DFT results

Cu2Au8Zn in C2/m
functional: r2SCAN
ρλ figure of merit along the worst transport axis: 10.2 ×10⁻¹⁶ Ω m²